Calculated properties

[HSE06 on r2SCAN geometries] a-InZnO (In:Zn = 5:1), In atom (bonded to 6 O at 2.08 to 2.33 Å), quenched, defect-free, sample ID 4 (remark: such values missed their lab check, which had only other elements; a learned potential made the glass; the sign means little, as η is near 1): ¹¹⁵In quadrupolar coupling constant C_Q = -252 MHz
[HSE06 on r2SCAN geometries] a-InZnO (In:Zn = 2:1), In atom (bonded to 5 O; 3.60 Å from the defect) at an O vacancy (charge +2; the missing O was bonded to 3 In; nearest metals In at 2.3 Å, In at 2.3 Å, In at 2.4 Å, Zn at 3.1 Å and In at 3.6 Å) (remark: such values missed their lab check, which had only other elements; a learned potential made the glass): ¹¹⁵In quadrupolar coupling constant C_Q = 245 MHz
[r2SCAN meta-GGA] a-InGaO (In:Ga = 2:1), In atom (with a share of the trapped electrons; neighbours O at 2.10, 2.24 and 2.28 Å; nearest metal Ga at 2.63 Å; 2.55 Å from the defect) at interstitial H (charge -1; as a hydroxyl; nearest metals In at 2.6 Å, In at 2.6 Å, In at 2.6 Å, Ga at 2.8 Å and In at 2.9 Å) (remark: such values missed their lab check, which had only other elements; a learned potential made the glass; it may ionize in a larger cell; metals trap two of the electrons, and in HSE06 such forms are almost never as stable as charge +1): ¹¹⁵In quadrupolar coupling constant C_Q = -470 MHz, η_Q = 0.37
[LAK on r2SCAN geometries] a-InGaO (In:Ga = 1:2), In atom (bonded to 6 O; to 5 O without the defect; 2.67 Å from the defect) at an O vacancy (charge 0; the missing O was bonded to 2 In and 1 Ga; nearest metals Ga at 1.6 Å, In at 1.7 Å, In at 2.7 Å, In at 2.9 Å and Ga at 3.4 Å) (remark: such values missed their lab check, which had only other elements; a learned potential made the glass): ¹¹⁵In quadrupolar coupling constant C_Q = -313 MHz